DFT results

Li2Sr2PAs (P-6m2), on the lattice of Li2Ba2PAs | r2SCAN meta-GGA | computed Eg (direct) 1.275 eV
Mg3PtZn3Ge2 (P-62m, #189) | GGA-PBEsol | ΔEf -0.31 eV atom⁻¹
Cu2B2S3Se (C2, #5) | GGA-PBEsol | harmonic average of the effective mass of holes over crystal directions 0.442 m₀ | GH 63.24 GPa | Hill-averaged Young's modulus 161.6 GPa | polycrystalline Poisson's ratio ν (Hill average) 0.277 | longitudinal wave velocity of the polycrystalline aggregate 6.632 km/s
Cd3Hg3S2Se4 (P3m1, #156) | r2SCAN meta-GGA | lowest zone-center optical phonon frequency (negative if imaginary) 16.21 1/cm